Calculated properties

With HISS, we obtain for Pt on Si's site next to interstitial Na in diamond cubic Si (Fd-3m) (net spin 0 μB at charge +1 and 1 μB at charge 0) (remark: the spin is unsure; such values missed their lab check) a PL FWHM (0 K, electron capture, initial charge +1) of 0.11 eV.
Calculations on a Ti_i center in β-silicon nitride (M_tot = 2 μ_B at q = +2, M_tot = 3 μ_B at q = +1) with hybrid DFT (HSE06) (remark: such values missed their lab check) yield a PL FWHM (0 K, electron capture, initial charge +2) of 0.52 eV and a free-to-bound emission linewidth at 0 K (hole capture in charge state +1) of 0.53 eV.
With DFT (r2SCAN), we obtain for Rh on Si's site in 4H-SiC (P63mc) (on the hexagonal site of Si, net spin 1 μB at charge 0 and 2 μB at charge -1) (remark: such values missed their lab check) a PL FWHM (0 K, electron capture, initial charge 0) of 0.35 eV and a free-to-bound emission linewidth at 0 K (hole capture in charge state -1) of 0.35 eV.
Calculations on a Rh_Hf center in monoclinic hafnium oxide (#14) (spin state with total moment 1 μB for defect charge -2 and 0 μB for defect charge -3, metastable form of the defect at charge -3) with HISS (remark: a lower electronic state was found; one vibration describes it poorly; the host also self-traps holes; such values missed their lab check) yield a free-to-bound emission linewidth at 0 K (hole capture in charge state -3) of 0.50 eV.